crystal  system  functional  remark  result
vacant O site in amorphous In–Ga–Zn oxide (In:Ga:Zn = 1:2:1)  mean over sites  DD-PBE0 + transition-state theory with r²SCAN prefactors  a learned potential made the glass; not checked against measurements; leaves out hops that are too fast for the theory, which lowers the mean  order of magnitude (log10) of the per-second rate of the vacancy's lowest-barrier move at 250 °C, charge state +2 6.8
substitutional hydrogen on an oxygen site, H_O, in amorphous indium tin zinc oxide (In:Sn:Zn = 1:1:1)  mean over sites  HSE06 + transition-state theory with r²SCAN prefactors  a learned potential made the glass; not checked against measurements; in r2SCAN it would probably ionise first at some sites  log10(k/s⁻¹) for the lowest-barrier M–H → hydroxyl conversion at 100 °C, q = +1 -1.7; log10(k/s⁻¹) for the lowest-barrier M–H → hydroxyl conversion at 250 °C, q = +1 2.6; log10(k/s⁻¹) for the lowest-barrier M–H → hydroxyl conversion at 400 °C, q = +1 5.0
interstitial O2 in amorphous InGaZnO_x (In:Ga:Zn = 1:3:2)  mean over sites beside voids  HISS + transition-state theory with r²SCAN prefactors  a learned potential made the glass; not checked against measurements; it may sooner change its charge at most sites; a lower hop is often missed; one hop doesn't show how mobile it is  lg of the lowest-barrier O2 hop rate in s⁻¹ at 100 °C and charge 0 -13.7; lg of the lowest-barrier O2 hop rate in s⁻¹ at 250 °C and charge 0 -6.3; lg of the lowest-barrier O2 hop rate in s⁻¹ at 400 °C and charge 0 -2.1
amorphous indium tin zinc oxide (In:Sn:Zn = 4:1:1 in atomic ratio) with interstitial hydrogen  mean over sites  HSE06 + transition-state theory with r²SCAN prefactors  a learned potential made the glass; not checked against measurements; leaves out hops that are too fast for the theory, which lowers the mean  log10(rate/s⁻¹) at T = 400 °C, Grotthuss-type proton hop from O to O with the lowest barrier, charge +1 9.1
V_O+H complex in a-GaZnO with Ga:Zn = 2:1  mean over sites  DD-PBE0 + transition-state theory with r²SCAN prefactors  a learned potential made the glass; not checked against measurements  log₁₀ Γ (Γ in s⁻¹), minimum-barrier H hop between metal sites, charge +1, T = 100 °C -12.7; log₁₀ Γ (Γ in s⁻¹), minimum-barrier H hop between metal sites, charge +1, T = 400 °C -1.1
oxygen vacancy in amorphous Ga–Zn–O (Ga:Zn = 1:1)  mean over sites  HSE06 + transition-state theory with r²SCAN prefactors  a learned potential made the glass; not checked against measurements; leaves out hops that are too fast for the theory, which lowers the mean  order of magnitude (log10) of the per-second rate of the vacancy's lowest-barrier move at 250 °C, charge state +2 5.1; order of magnitude (log10) of the per-second rate of the vacancy's lowest-barrier move at 400 °C, charge state +2 6.8
interstitial H in amorphous In-Sn oxide (In:Sn = 9:1)  mean over sites  HSE06 + transition-state theory with r²SCAN prefactors  a learned potential made the glass; not checked against measurements  log10(rate/s⁻¹) at T = 100 °C, Grotthuss-type proton hop from O to O with the lowest barrier, charge +1 6.1; log10(rate/s⁻¹) at T = 250 °C, Grotthuss-type proton hop from O to O with the lowest barrier, charge +1 8.1; log10(rate/s⁻¹) at T = 400 °C, Grotthuss-type proton hop from O to O with the lowest barrier, charge +1 9.2
F_i in a-Ga-Zn-O (Ga:Zn = 1:5)  mean over sites  r²SCAN + transition-state theory  a learned potential made the glass; not checked against measurements; a lower hop is often missed; one hop doesn't show how mobile it is  log10 of the lowest-barrier F jump rate, s⁻¹, charge state -1, T = 100 °C 2.2; log10 of the lowest-barrier F jump rate, s⁻¹, charge state -1, T = 250 °C 5.2; log10 of the lowest-barrier F jump rate, s⁻¹, charge state -1, T = 400 °C 6.8
oxygen vacancy in amorphous In–Zn–O (In:Zn = 5:1)  mean over sites  HISS + transition-state theory with r²SCAN prefactors  a learned potential made the glass; not checked against measurements; leaves out hops that are too fast for the theory, which lowers the mean  order of magnitude (log10) of the per-second rate of the vacancy's lowest-barrier move at 250 °C, charge state +2 6.9; order of magnitude (log10) of the per-second rate of the vacancy's lowest-barrier move at 400 °C, charge state +2 8.3
interstitial O2 in amorphous InGaZnO_x (In:Ga:Zn = 2:1:2)  mean over sites beside voids  HISS + transition-state theory with r²SCAN prefactors  a learned potential made the glass; not checked against measurements; it may sooner change its charge at most sites; a lower hop is often missed; one hop doesn't show how mobile it is  lg of the lowest-barrier O2 hop rate in s⁻¹ at 100 °C and charge 0 -7.2; lg of the lowest-barrier O2 hop rate in s⁻¹ at 250 °C and charge 0 -1.8; lg of the lowest-barrier O2 hop rate in s⁻¹ at 400 °C and charge 0 1.3
H_i in a-In-Sn-O (In:Sn = 5:1)  mean over sites  HSE06 + transition-state theory with r²SCAN prefactors  a learned potential made the glass; not checked against measurements  log10(rate/s⁻¹) at T = 100 °C, Grotthuss-type proton hop from O to O with the lowest barrier, charge +1 5.5; log10(rate/s⁻¹) at T = 250 °C, Grotthuss-type proton hop from O to O with the lowest barrier, charge +1 7.6; log10(rate/s⁻¹) at T = 400 °C, Grotthuss-type proton hop from O to O with the lowest barrier, charge +1 8.7
amorphous indium gallium zinc oxide (In:Ga:Zn = 10:1:1 in atomic ratio) with interstitial fluorine  mean over sites  HSE06 + transition-state theory with r²SCAN prefactors  a learned potential made the glass; not checked against measurements; a lower hop is often missed; one hop doesn't show how mobile it is  log10 of the lowest-barrier F jump rate, s⁻¹, charge state -1, T = 100 °C -2.7; log10 of the lowest-barrier F jump rate, s⁻¹, charge state -1, T = 250 °C 1.8; log10 of the lowest-barrier F jump rate, s⁻¹, charge state -1, T = 400 °C 4.3
V_O+H complex in a-InAlO with In:Al = 2:1  mean over sites  HSE06 + transition-state theory with r²SCAN prefactors  a learned potential made the glass; not checked against measurements; in r2SCAN it would probably ionise first at some sites  log₁₀ Γ (Γ in s⁻¹), minimum-barrier H hop between metal sites, charge +1, T = 100 °C -3.1; log₁₀ Γ (Γ in s⁻¹), minimum-barrier H hop between metal sites, charge +1, T = 250 °C 1.6; log₁₀ Γ (Γ in s⁻¹), minimum-barrier H hop between metal sites, charge +1, T = 400 °C 4.2
interstitial N2 in amorphous InGaZnO_x (In:Ga:Zn = 5:1:3)  mean over sites beside voids  HSE06 + transition-state theory with r²SCAN prefactors  a learned potential made the glass; not checked against measurements; a lower hop is often missed; one hop doesn't show how mobile it is  lg of the lowest-barrier N2 hop rate in s⁻¹ at 100 °C and charge 0 -6.8; lg of the lowest-barrier N2 hop rate in s⁻¹ at 250 °C and charge 0 -1.3; lg of the lowest-barrier N2 hop rate in s⁻¹ at 400 °C and charge 0 1.7
V_O+2H complex in a-InZnO (In:Zn = 1:5)  mean over sites  HSE06 + transition-state theory with r²SCAN prefactors  a learned potential made the glass; not checked against measurements; in r2SCAN it would probably ionise first at some sites; a larger cell would probably lower r2SCAN's barrier at most sites  log10 of the rate per second for two metal-bound H converting to H2, lowest-barrier path, charge 0, at 100 °C -4.6; log10 of the rate per second for two metal-bound H converting to H2, lowest-barrier path, charge 0, at 250 °C 0.6
an interstitial O2 molecule in amorphous InGaZnO4 of low density (5.24 g/cm³)  mean over sites beside voids  HISS + transition-state theory with r²SCAN prefactors  a learned potential made the glass; not checked against measurements; only 4 of 8 sites gave a value; it may sooner change its charge at most sites; a lower hop is often missed; one hop doesn't show how mobile it is  lg of the lowest-barrier O2 hop rate in s⁻¹ at 100 °C and charge 0 -17.4; lg of the lowest-barrier O2 hop rate in s⁻¹ at 250 °C and charge 0 -9.3; lg of the lowest-barrier O2 hop rate in s⁻¹ at 400 °C and charge 0 -4.9
Cl on O's site in amorphous In-Zn oxide (In:Zn = 1:2)  mean over sites  r²SCAN + transition-state theory  a learned potential made the glass; not checked against measurements; a lower hop is often missed; one hop doesn't show how mobile it is  log10 of the lowest-barrier Cl jump rate, s⁻¹, charge state +1, T = 100 °C -13.0; log10 of the lowest-barrier Cl jump rate, s⁻¹, charge state +1, T = 250 °C -5.5; log10 of the lowest-barrier Cl jump rate, s⁻¹, charge state +1, T = 400 °C -1.4
interstitial H in amorphous In-Ga oxide (In:Ga = 1:2)  mean over sites  DD-PBE0 + transition-state theory with r²SCAN prefactors  a learned potential made the glass; not checked against measurements; in r2SCAN it would probably ionise first at some sites; leaves out hops that are too fast for the theory, which lowers the mean  log₁₀ Γ (Γ in s⁻¹), minimum-barrier H hop between metal sites, charge -1, T = 100 °C 0.6
oxygen vacancy in amorphous In–La–O (In:La = 5:1)  mean over sites  DD-PBE0 + transition-state theory with r²SCAN prefactors  a learned potential made the glass; not checked against measurements; only 4 of 12 sites gave a value; in r2SCAN it would probably ionise first at most sites; a larger cell would probably lower r2SCAN's barrier at most sites  order of magnitude (log10) of the per-second rate of the vacancy's lowest-barrier move at 100 °C, charge state 0 -8.8; order of magnitude (log10) of the per-second rate of the vacancy's lowest-barrier move at 250 °C, charge state 0 -2.4; order of magnitude (log10) of the per-second rate of the vacancy's lowest-barrier move at 400 °C, charge state 0 1.2
interstitial N2 in amorphous InGaZnO_x (In:Ga:Zn = 4:1:1)  mean over sites beside voids  HSE06 (relaxed in HSE06) + transition-state theory with r²SCAN prefactors  a learned potential made the glass; not checked against measurements; a lower hop is often missed; one hop doesn't show how mobile it is  lg of the lowest-barrier N2 hop rate in s⁻¹ at 100 °C and charge 0 -13.5; lg of the lowest-barrier N2 hop rate in s⁻¹ at 250 °C and charge 0 -6.1; lg of the lowest-barrier N2 hop rate in s⁻¹ at 400 °C and charge 0 -1.9
H_i in a-In-Zn-O (In:Zn = 2:1)  mean over sites  HISS + transition-state theory with r²SCAN prefactors  a learned potential made the glass; not checked against measurements; leaves out hops that are too fast for the theory, which lowers the mean  log10(rate/s⁻¹) at T = 400 °C, Grotthuss-type proton hop from O to O with the lowest barrier, charge +1 7.5
an O vacancy in amorphous In-Ti oxide (In:Ti = 5:1)  mean over sites  DD-PBE0 + transition-state theory with r²SCAN prefactors  a learned potential made the glass; not checked against measurements; leaves out hops that are too fast for the theory, which lowers the mean  order of magnitude (log10) of the per-second rate of the vacancy's lowest-barrier move at 400 °C, charge state +2 8.7
interstitial N2 in amorphous InGaZnO_x (In:Ga:Zn = 3:1:2)  mean over sites beside voids  HSE06 (relaxed in HSE06) + transition-state theory with r²SCAN prefactors  a learned potential made the glass; not checked against measurements; a lower hop is often missed; one hop doesn't show how mobile it is  lg of the lowest-barrier N2 hop rate in s⁻¹ at 100 °C and charge 0 -10.5; lg of the lowest-barrier N2 hop rate in s⁻¹ at 250 °C and charge 0 -4.0; lg of the lowest-barrier N2 hop rate in s⁻¹ at 400 °C and charge 0 -0.4
vacant O site in amorphous In–Ga–Sn oxide (In:Ga:Sn = 4:1:1)  mean over sites  HSE06 (relaxed in HSE06) + transition-state theory with r²SCAN prefactors  a learned potential made the glass; not checked against measurements; leaves out hops that are too fast for the theory, which lowers the mean  order of magnitude (log10) of the per-second rate of the vacancy's lowest-barrier move at 100 °C, charge state +2 3.3; order of magnitude (log10) of the per-second rate of the vacancy's lowest-barrier move at 250 °C, charge state +2 6.1; order of magnitude (log10) of the per-second rate of the vacancy's lowest-barrier move at 400 °C, charge state +2 7.6
fluorine-on-oxygen substitutional defect in amorphous indium-gallium-zinc oxide (In:Ga:Zn molar ratio of 3:2:1)  mean over sites  DD-PBE0 + transition-state theory with r²SCAN prefactors  a learned potential made the glass; not checked against measurements; a lower hop is often missed; one hop doesn't show how mobile it is  log10 of the lowest-barrier F jump rate, s⁻¹, charge state +1, T = 100 °C -7.2; log10 of the lowest-barrier F jump rate, s⁻¹, charge state +1, T = 250 °C -1.4; log10 of the lowest-barrier F jump rate, s⁻¹, charge state +1, T = 400 °C 1.8
amorphous indium aluminum zinc oxide (In:Al:Zn = 3:1:2 in atomic ratio) with interstitial hydrogen  mean over sites  HSE06 + transition-state theory with r²SCAN prefactors  a learned potential made the glass; not checked against measurements; leaves out hops that are too fast for the theory, which lowers the mean  log10(rate/s⁻¹) at T = 100 °C, Grotthuss-type proton hop from O to O with the lowest barrier, charge +1 4.3; log10(rate/s⁻¹) at T = 250 °C, Grotthuss-type proton hop from O to O with the lowest barrier, charge +1 6.8; log10(rate/s⁻¹) at T = 400 °C, Grotthuss-type proton hop from O to O with the lowest barrier, charge +1 8.2